1. Ca₂AgNi₂V₂O₈(AsO₄) [No. 73]: r²SCAN+U (remark: without scattering by spins) κ_L along a at room temperature (BTE, r2SCAN+U) 2.58 W/m-K, lattice contribution to the thermal conductivity along b at room temperature (Peierls–Boltzmann equation, r2SCAN with a Hubbard U correction) 2.50 W/m-K, κ_L along c at room temperature (r2SCAN+U, phonon BTE) 2.28 W/m-K, maximum directional κ_L at room temperature from the r2SCAN+U phonon Boltzmann transport equation 2.58 W/m-K, directionally averaged isotopically pure lattice thermal conductivity κ_lat at room temperature from the Boltzmann transport equation with r²SCAN+U 2.46 W/m-K
2. Li₄Fe₂Cr₃V₃O₁₆ [No. 8]: r²SCAN+U (remark: without scattering by spins) κ_L along a at room temperature (BTE, r2SCAN+U) 3.93 W/m-K, lattice contribution to the thermal conductivity along b at room temperature (Peierls–Boltzmann equation, r2SCAN with a Hubbard U correction) 3.90 W/m-K, κ_L along c at room temperature (r2SCAN+U, phonon BTE) 2.61 W/m-K, maximum directional κ_L at room temperature from the r2SCAN+U phonon Boltzmann transport equation 3.94 W/m-K, directionally averaged isotopically pure lattice thermal conductivity κ_lat at room temperature from the Boltzmann transport equation with r²SCAN+U 3.49 W/m-K
3. beta-TiCl3 [P63/mcm]: r²SCAN+U+rVV10 (remark: without scattering by spins) κ_L along a at room temperature (BTE, r2SCAN+U) 0.88 W/m-K, lattice contribution to the thermal conductivity along b at room temperature (Peierls–Boltzmann equation, r2SCAN with a Hubbard U correction) 0.88 W/m-K, κ_L along c at room temperature (r2SCAN+U, phonon BTE) 14.32 W/m-K, directionally averaged isotopically pure lattice thermal conductivity κ_lat at room temperature from the Boltzmann transport equation with r²SCAN+U 5.56 W/m-K, maximum directional κ_L at room temperature from the r2SCAN+U phonon Boltzmann transport equation 14.32 W/m-K
4. Ba₂Cu₂O₅ [No. 33]: r²SCAN+U κ_L along a at room temperature (BTE, r2SCAN+U) 2.10 W/m-K, lattice contribution to the thermal conductivity along b at room temperature (Peierls–Boltzmann equation, r2SCAN with a Hubbard U correction) 2.58 W/m-K, κ_L along c at room temperature (r2SCAN+U, phonon BTE) 2.28 W/m-K, maximum directional κ_L at room temperature from the r2SCAN+U phonon Boltzmann transport equation 2.58 W/m-K, Λ_50 (r2SCAN+U phonon BTE, 300 K) 37.3 nm, directionally averaged isotopically pure lattice thermal conductivity κ_lat at room temperature from the Boltzmann transport equation with r²SCAN+U 2.34 W/m-K
5. Sc3MoO6 [R-3]: r²SCAN+U (remark: without scattering by spins) κ_L along a at room temperature (BTE, r2SCAN+U) 12.33 W/m-K, lattice contribution to the thermal conductivity along b at room temperature (Peierls–Boltzmann equation, r2SCAN with a Hubbard U correction) 12.33 W/m-K, κ_L along c at room temperature (r2SCAN+U, phonon BTE) 12.95 W/m-K, maximum directional κ_L at room temperature from the r2SCAN+U phonon Boltzmann transport equation 12.95 W/m-K, directionally averaged isotopically pure lattice thermal conductivity κ_lat at room temperature from the Boltzmann transport equation with r²SCAN+U 12.69 W/m-K
6. MgNiMnF₆ [No. 14]: r²SCAN+U (remark: without scattering by spins) κ_L along a at room temperature (BTE, r2SCAN+U) 5.96 W/m-K, lattice contribution to the thermal conductivity along b at room temperature (Peierls–Boltzmann equation, r2SCAN with a Hubbard U correction) 4.38 W/m-K, κ_L along c at room temperature (r2SCAN+U, phonon BTE) 5.73 W/m-K, maximum directional κ_L at room temperature from the r2SCAN+U phonon Boltzmann transport equation 5.98 W/m-K, directionally averaged isotopically pure lattice thermal conductivity κ_lat at room temperature from the Boltzmann transport equation with r²SCAN+U 5.37 W/m-K
7. SrCuO2 [Cmcm]: r²SCAN+U (remark: without scattering by spins) κ_L along a at room temperature (BTE, r2SCAN+U) 5.24 W/m-K, lattice contribution to the thermal conductivity along b at room temperature (Peierls–Boltzmann equation, r2SCAN with a Hubbard U correction) 6.38 W/m-K, κ_L along c at room temperature (r2SCAN+U, phonon BTE) 11.25 W/m-K, maximum directional κ_L at room temperature from the r2SCAN+U phonon Boltzmann transport equation 11.25 W/m-K, directionally averaged isotopically pure lattice thermal conductivity κ_lat at room temperature from the Boltzmann transport equation with r²SCAN+U 7.65 W/m-K
8. AlTiB₂O₆ [No. 15]: r²SCAN+U (remark: without scattering by spins) κ_L along a at room temperature (BTE, r2SCAN+U) 16.79 W/m-K, lattice contribution to the thermal conductivity along b at room temperature (Peierls–Boltzmann equation, r2SCAN with a Hubbard U correction) 13.08 W/m-K, κ_L along c at room temperature (r2SCAN+U, phonon BTE) 17.93 W/m-K, maximum directional κ_L at room temperature from the r2SCAN+U phonon Boltzmann transport equation 20.93 W/m-K, directionally averaged isotopically pure lattice thermal conductivity κ_lat at room temperature from the Boltzmann transport equation with r²SCAN+U 16.65 W/m-K
9. Na₃AgCu₄O₈ [No. 25]: r²SCAN+U κ_L along a at room temperature (BTE, r2SCAN+U) 1.73 W/m-K, lattice contribution to the thermal conductivity along b at room temperature (Peierls–Boltzmann equation, r2SCAN with a Hubbard U correction) 7.44 W/m-K, κ_L along c at room temperature (r2SCAN+U, phonon BTE) 1.38 W/m-K, maximum directional κ_L at room temperature from the r2SCAN+U phonon Boltzmann transport equation 7.44 W/m-K, Λ_50 (r2SCAN+U phonon BTE, 300 K) 3.7 nm, directionally averaged isotopically pure lattice thermal conductivity κ_lat at room temperature from the Boltzmann transport equation with r²SCAN+U 3.56 W/m-K
10. SrW₂O₆ [No. 12]: r²SCAN+U (remark: without scattering by spins) κ_L along a at room temperature (BTE, r2SCAN+U) 5.19 W/m-K, lattice contribution to the thermal conductivity along b at room temperature (Peierls–Boltzmann equation, r2SCAN with a Hubbard U correction) 5.80 W/m-K, κ_L along c at room temperature (r2SCAN+U, phonon BTE) 3.06 W/m-K, maximum directional κ_L at room temperature from the r2SCAN+U phonon Boltzmann transport equation 5.80 W/m-K, directionally averaged isotopically pure lattice thermal conductivity κ_lat at room temperature from the Boltzmann transport equation with r²SCAN+U 4.71 W/m-K
11. Fe₈O₉ [No. 2]: r²SCAN+U (remark: without scattering by spins) κ_L along a at room temperature (BTE, r2SCAN+U) 3.96 W/m-K, lattice contribution to the thermal conductivity along b at room temperature (Peierls–Boltzmann equation, r2SCAN with a Hubbard U correction) 4.21 W/m-K, κ_L along c at room temperature (r2SCAN+U, phonon BTE) 4.03 W/m-K, maximum directional κ_L at room temperature from the r2SCAN+U phonon Boltzmann transport equation 4.42 W/m-K, directionally averaged isotopically pure lattice thermal conductivity κ_lat at room temperature from the Boltzmann transport equation with r²SCAN+U 4.11 W/m-K
12. AlMoF6 [R32]: r²SCAN+U+rVV10 (remark: without scattering by spins) κ_L along a at room temperature (BTE, r2SCAN+U) 5.65 W/m-K, lattice contribution to the thermal conductivity along b at room temperature (Peierls–Boltzmann equation, r2SCAN with a Hubbard U correction) 5.65 W/m-K, κ_L along c at room temperature (r2SCAN+U, phonon BTE) 8.89 W/m-K, directionally averaged isotopically pure lattice thermal conductivity κ_lat at room temperature from the Boltzmann transport equation with r²SCAN+U 6.77 W/m-K, maximum directional κ_L at room temperature from the r2SCAN+U phonon Boltzmann transport equation 8.89 W/m-K
13. CuNbO3F [P-1]: r²SCAN+U (remark: without scattering by spins) κ_L along a at room temperature (BTE, r2SCAN+U) 6.91 W/m-K, lattice contribution to the thermal conductivity along b at room temperature (Peierls–Boltzmann equation, r2SCAN with a Hubbard U correction) 4.84 W/m-K, κ_L along c at room temperature (r2SCAN+U, phonon BTE) 7.94 W/m-K, maximum directional κ_L at room temperature from the r2SCAN+U phonon Boltzmann transport equation 8.41 W/m-K, directionally averaged isotopically pure lattice thermal conductivity κ_lat at room temperature from the Boltzmann transport equation with r²SCAN+U 6.63 W/m-K
14. LiNiCr(PO₄)₂ [No. 7]: r²SCAN+U (remark: without scattering by spins) κ_L along a at room temperature (BTE, r2SCAN+U) 8.46 W/m-K, lattice contribution to the thermal conductivity along b at room temperature (Peierls–Boltzmann equation, r2SCAN with a Hubbard U correction) 7.59 W/m-K, κ_L along c at room temperature (r2SCAN+U, phonon BTE) 7.18 W/m-K, maximum directional κ_L at room temperature from the r2SCAN+U phonon Boltzmann transport equation 8.72 W/m-K, directionally averaged isotopically pure lattice thermal conductivity κ_lat at room temperature from the Boltzmann transport equation with r²SCAN+U 7.78 W/m-K
15. trilayer nickelate La₄Ni₃O₈: r²SCAN+U (remark: without scattering by spins) κ_L along a at room temperature (BTE, r2SCAN+U) 6.09 W/m-K, lattice contribution to the thermal conductivity along b at room temperature (Peierls–Boltzmann equation, r2SCAN with a Hubbard U correction) 6.09 W/m-K, κ_L along c at room temperature (r2SCAN+U, phonon BTE) 3.25 W/m-K, maximum directional κ_L at room temperature from the r2SCAN+U phonon Boltzmann transport equation 6.09 W/m-K, directionally averaged isotopically pure lattice thermal conductivity κ_lat at room temperature from the Boltzmann transport equation with r²SCAN+U 5.16 W/m-K
16. Cs₃Cu₅O₄ [No. 14]: r²SCAN+U κ_L along a at room temperature (BTE, r2SCAN+U) 0.62 W/m-K, lattice contribution to the thermal conductivity along b at room temperature (Peierls–Boltzmann equation, r2SCAN with a Hubbard U correction) 0.54 W/m-K, κ_L along c at room temperature (r2SCAN+U, phonon BTE) 0.49 W/m-K, maximum directional κ_L at room temperature from the r2SCAN+U phonon Boltzmann transport equation 0.62 W/m-K, Λ_50 (r2SCAN+U phonon BTE, 300 K) 13.1 nm, directionally averaged isotopically pure lattice thermal conductivity κ_lat at room temperature from the Boltzmann transport equation with r²SCAN+U 0.55 W/m-K